DFT results

Q: What does PBE+D3 give for monoclinic AlIn3O6 (space group Cm, no. 8) (remark: doubtful)?
A: The hole effective mass (harmonic mean over directions) is 1.941 m_0.

Task: estimate the DFT (LDA) result for monoclinic In3AlN4 (space group Cm, no. 8) (-0.75% biaxial strain parallel to (010)).
Answer: hole effective mass (harmonic mean over directions) 0.267 m_0, elastic strain energy 1.439 meV/atom and average in-plane normal stress (+ tensile, − compressive) -2.059 GPa

Task: estimate the DFT-PBE result for orthorhombic ZnCdSSe (space group Pmm2, no. 25) (+3.6% axial strain in the [010] direction).
Answer: hole effective mass (harmonic mean over directions) 0.262 m_0

Q: What does LAK give for cubic RbCs2AsBr6 (space group Fm-3m, no. 225) (+1.5% biaxial strain parallel to (001))?
A: The hole effective mass (harmonic mean over directions) is 1.239 m_0.

Q: What does DFT-PBEsol give for InSc2AlN4 (space group P-4m2) (-0.75% biaxial strain in the (001) plane) (remark: doubtful)?
A: The hole effective mass (harmonic mean over directions) is 1.063 m_0.

Task: estimate the DFT-r2SCAN result for tetragonal CdPbTe2 (space group I4/mcm, no. 140).
Answer: hole effective mass (harmonic mean over directions) 1.101 m_0

Task: estimate the TASK result for trigonal LiNaS2 (space group P3m1, no. 156) (+1.5% equibiaxial strain in (0001), other strain components zero) (remark: doubtful).
Answer: hole effective mass (harmonic mean over directions) 1.376 m_0

Task: estimate the revPBE result for tetragonal Ti2CaSr2O7 (space group I4mm, no. 107).
Answer: hole effective mass (harmonic mean over directions) 1.380 m_0

Task: estimate the rev-vdW-DF2 result for monoclinic SnGeO2 (space group Cm, no. 8).
Answer: hole effective mass (harmonic mean over directions) 1.093 m_0

Measurements on unstrained GaP (cubic, F-43m) find a hole mass of 0.6 m_e.
Task: estimate the GLLB-SC result for cubic GaP (+2% biaxial strain parallel to (110)).
Answer: hole effective mass (harmonic mean over directions) 0.239 m_0

Task: estimate the DFT-PBE result for monoclinic TiZrBiNaO6 (space group Cm, no. 8) (remark: doubtful).
Answer: hole effective mass (harmonic mean over directions) 1.765 m_0

Q: What does optB86b-vdW give for tetragonal AlScLa2O6 (space group P4/mmm, no. 123) (at 3 gigapascals)?
A: The hole effective mass (harmonic mean over directions) is 0.754 m_0.